Rh3IrMg4 (space group R-3m, #166), neutral iridium vacancy, 32-atom simulation cell
functional: hybrid DFT (HSE06)
DOS near EF (about ±0.4 eV): 0.406 states/eV per atom

Ir4Cu3CaO12 (space group Im-3, #204), iron substitutional on copper, on 1 of 6 sublattice sites
functional: DFT (r2SCAN)
remark: doubtful: the average over energy may be far from the value at the Fermi level itself, and can even change the other way
DOS near EF (about ±0.4 eV): 0.458 states/eV per atom

Co4Rh3 (space group R3m, #160), ruthenium substitutional on cobalt (site 3 of 4), doped with 25% ruthenium
functional: DFT-LDA
DOS near EF (about ±0.4 eV): 1.545 states/eV per atom
spin polarization near the Fermi level: -10.26 %
M_tot per cell: 4.816 μB
maximum site-projected spin moment: 1.622 μB

In2Fe8Zr5Hf (space group C2/m, #12)
functional: DFT (PBEsol)
DOS near EF (about ±0.4 eV): 1.045 states/eV per atom
E_mix (ref. Hf3Fe4In and Zr3Fe4In, both R-3m): -4.258 meV/atom

Hf2ZrNbN4 (space group R-3m)
functional: DFT (r2SCAN)
remark: doubtful
DOS near EF (about ±0.4 eV): 0.341 states/eV per atom

Ta2TiSb (space group P42/mmc, #131), hafnium substitutional on titanium, on 1 of 8 sublattice sites
functional: hybrid DFT (HSE06)
DOS near EF (about ±0.4 eV): 0.744 states/eV per atom

Ge7Si5C2 (space group R3m, #160), neutral silicon vacancy (next to 4 Ge), 42-atom simulation cell
functional: DFT-LDA
DOS near EF (about ±0.4 eV): 0.165 states/eV per atom

Zr2MoB6 (space group P6/mmm)
functional: optB86b-vdW
DOS near EF (about ±0.4 eV): 0.352 states/eV per atom

ScLa2 (space group R32, #155), calcium substitutional on lanthanum (next to 6 La and 6 Sc), on 1 of 16 sublattice sites
functional: DFT (PBEsol)
DOS near EF (about ±0.4 eV): 1.597 states/eV per atom

VMoMn4 (space group F-43m)
functional: DFT-LDA
DOS near EF (about ±0.4 eV): 1.439 states/eV per atom

Mg2Ca6Sr (space group P4/mmm, #123), cadmium substitutional on calcium (site 2 of 3), on 1 of 24 sublattice sites
functional: optPBE-vdW
DOS near EF (about ±0.4 eV): 1.129 states/eV per atom

L12 AuCu3 (space group Pm-3m), Pt substituting for Cu, 1 in 24
functional: HISS
DOS near EF (about ±0.4 eV): 0.202 states/eV per atom